DFT results

compound & space group & system & functional & remark & surface energy σ [J m-2] \\
\hline
Co-Cu compound Co$_8$Cu & #139 & (001) face, thickness t = 7.0 Å & SevenNet-l3i5 (machine-learned potential) & - & 2.21 \\
Ti$_2$CrCN$_2$ & #71 & (010) face, thickness t = 8.3 Å & HISS & doubtful: it includes the strain energy of another functional's geometry & 1.59 \\
strontium copper manganese selenide SrCuMnSe$_3$ & #11 & (010) face, thickness t = 5.9 Å & r2SCAN & - & 0.55 \\
Ti-Cr-Co compound Ti$_2$CrCo & #123 & (110) face, thickness t = 8.4 Å & r2SCAN & - & 1.88 \\
Pb4SnSe2Te3 & Imm2 & (010) surface, 12.6 Å film & r2SCAN & - & 0.13 \\
nickel hafnium arsenide NiHfAs$_2$ & #129 & (100) face, thickness t = 5.7 Å & HSE06 & doubtful: it includes the strain energy of another functional's geometry & 1.46 \\
titanium chromium carbide Ti$_2$Cr$_2$C$_3$ & #12 & (001) face, thickness t = 9.6 Å & SevenNet-0 (machine-learned potential) & - & 1.70 \\
lithium lanthanum germanide LiLaGe$_2$ & #62 & (001) face, thickness t = 10.8 Å & PBEsol & - & 1.08 \\